Zr2SiGeO8 [I-4m2]
functional: LAK
remark: doubtful: it includes the strain energy of another functional's geometry
ΔE_mix vs. I41/amd ZrSiO4 and I41/amd ZrGeO4: 7.136 meV per atom